DFT results

ordered GaSe0.75S0.25 (P6_3mc), +2.4% uniaxial strain along [1-100] by rev-vdW-DF2 → electron effective mass m* 0.11 mₑ